First-principles data

| Formula | System | Functional | Remark | Result |
|---|---|---|---|---|
| O vacancy with added 2 F near the interface of nitrided SiO2 on the polar faces of 4H-SiC | 0.6 Å deep in nitrided amorphous SiO2, counted from interface 2 (C face (000-1) of 4H-SiC) | hybrid DFT (HSE06) | one site in one model; its rebonding leaves an atom further out short of a bond; its depth differs with its charge; this method missed its lab check | Fermi contact term of the C-13 hyperfine interaction on the highest-spin-density atom, charge state -1 77.9 MHz |
| near-interface C_Si defect in Al2O3/4H-SiC(0001) | SiC side of interface 2 between C-face 4H-SiC(000-1) and Al2O3, depth 0.6 Å, site with bonds to 4 C | hybrid DFT (HSE06) | one site in one model; this method missed its lab check | Fermi contact term of the C-13 hyperfine interaction on the highest-spin-density atom, charge state +1 204.2 MHz |